1. BaY2O4 (barium yttrium oxide) [Cmcm]: HSE06 hybrid DFT theoretical lowest direct bandgap 4.456 eV
2. CaSb2HfO6 [R3]: r2SCAN meta-GGA (remark: doubtful) theoretical lowest direct bandgap 4.102 eV